crystal  system  method  remark  electron binding energy of occupied level 49, numbered downward from the highest with degenerate levels taken together [eV]  electron binding energy of occupied level 50, numbered downward from the highest with degenerate levels taken together [eV]
gaseous Co(NH2)(iPr-amd)  name: amido(N,N'-diisopropylacetamidinato)cobalt  G0W0@ωB97X-D3(BJ)//ωB97X-D3(BJ)  not checked against measurements  26.7  28.9